* (001)-oriented GdLuO3 surface (Pnma), 8.4 Å thin film: PBEsol+SOC highest spin magnetic moment among all atomic sites 6.740 Bohr magnetons, largest magnitude of the atomic orbital moment μL 0.020 Bohr magnetons